DFT results

crystal & symmetry & system & functional & result \\
\hline
Ag3NO3Se & R3c & Bi substituting for Ag, 1 in 12 & r2SCAN+rVV10 & energy of substitution 0.68 eV \\
Ti5Ru6Al & Immm & neutral missing Ru atom (next to 1 Al and 7 Ti), relative to the pure elements, supercell of 24 atoms & PBEsol & defect formation enthalpy ΔHf 3.05 eV \\
TaIr2 & Cmmm & (010) surface plane, thickness t = 6.0 Å & SCAN+rVV10 & workfunction 5.24 eV \\
Hg5Zn3Te8 & P1 & neutral missing Te atom (site 4 of 8), relative to the pure elements, supercell of 32 atoms & r2SCAN+D3(BJ) & defect formation enthalpy ΔHf 1.51 eV \\